Q: What does B3LYP-D4/C-PCM with no outer waters give for the aqueous [Co(C6H18N4)(H2O)2]²⁺ ion (octahedral, quartet, ligand bound by 4 amine N; ligand, in any protonation state: triethylenetetramine)?
A: The shortest bond length from Co to the ligand's amine N is 2.155 Å, the longest Co–N bond to the ligand's amino group is 2.184 Å, the minimum Co–O(H2O) bond distance is 2.195 Å and the largest Co–O_w bond distance is 2.202 Å.